We ran r²SCAN on Si at the Σ5 (001) twist grain boundary in bcc W (substituting on the most compressed W site, one solute atom per 1.00 nm²) (remark: this method missed its lab check) and found that its segregation energy from substitutional solution in bulk tungsten (negative when the solute is bound) is -0.62 eV.